Calculated properties

We ran r2SCAN meta-GGA on GaTlCu2Se4 (No. 121) and found that its volume is 24 Å3/atom.
When AgCu3Nb2 (No. 187) is calculated with MACE-MPA-0 (machine-learned potential), the volume is 15 Å3/atom.